First-principles data

Q: What does DD-PBE0 on HSE06 geometries give for a vacancy–lithium defect pair (V_Si–Li_i) in diamond cubic silicon (Fd-3m) (charge +1, spin 1, about Cs symmetry, nucleus: Si with 3 Si at 2.32 to 2.36 Å and 1 Li at 2.54 Å, 4.26 Å from the atom with the most spin)?
A: The site spin magnetisation (Voronoi-cell integration) is 0.299 electrons.

Task: estimate the r2SCAN on HSE06 geometries result for a copper-on-hafnium substitution in monoclinic hafnium oxide (P2_1/c) (charge 0, spin 1/2, about C1 symmetry, nucleus: Hf with 7 O at 2.06 to 2.16 Å, 2.06 Å from the atom with the most spin) (remark: a lower, rearranged state exists).
Answer: site spin magnetisation (Voronoi-cell integration) -0.017 electrons

Task: estimate the DD-PBE0 on HSE06 geometries result for a carbon–copper defect pair (C_O–Cu_i) in alpha-quartz silica (P3_221) (charge +1, spin 1, about C1 symmetry, nucleus: Si with 3 O at 1.61 to 1.62 Å and 1 C at 1.79 Å, 1.79 Å from the atom with the most spin) (remark: the ground state is unsure).
Answer: site spin magnetisation (Voronoi-cell integration) 0.028 electrons

Task: estimate the r2SCAN on HSE06 geometries result for a vacancy–fluorine defect pair (V_Si–F_i) in 4H-silicon carbide (4H polytype, charge -2, spin 1/2, on the quasi-cubic site of Si, about Cs symmetry, nucleus: C with 3 Si at 1.82 to 1.83 Å, with the most spin).
Answer: site spin magnetisation (Voronoi-cell integration) 0.642 electrons